At the r²SCAN level, La2Ir5Ga4 (Fmmm) shows a shortest Ir–Ga bond length of 2.45 Å and a shortest La–Ga bond length of 3.25 Å.